Computed values

Formula	System	Theory	Remark	WF shift vs. uncoated substrate (flat-band vacuum-level step) [eV]
bare β-Ga$_{2}$O$_{3}$(010)	ordered monolayer of the phosphonic acid C18H39O3P (R-PO(OH)2 → RPO3H* + H*, R = octadecyl, H* on a surface anion), coverage 1.46 molecules nm⁻², 1 per surface cell	BEEF-vdW on rev-vdW-DF2 geometries	this kind of calculation missed its lab check; such changes were mostly too negative; protons moved, so the layer isn't quite the equation's product	-0.31